We ran vdW-DF-C09 on Ni6ZnCdO14 [R3] (remark: doubtful: it includes the strain energy of another functional's geometry) and found that its formation energy referenced to the R-3 phases of Ni3ZnO7 and Ni3CdO7 is 14.05 meV per atom.